We ran r2SCAN meta-GGA on interstitial O near the interface of amorphous Al2O3 on bixbyite In2O3(001) (2.7 Å into the amorphous Al2O3 from interface 2, bonded to 1 Al + 1 In + 1 O at charge +2, bonded to 3 Al at charge -2) (remark: one site in one model; a metastable level in HSE06; the glass itself may hold the carrier; its depth differs with its charge; the same calculation in HSE06 missed its lab check) and found that its E(+1/0) − E$_{V}$ in bixbyite In$_{2}$O$_{3}$ is 0.48 eV.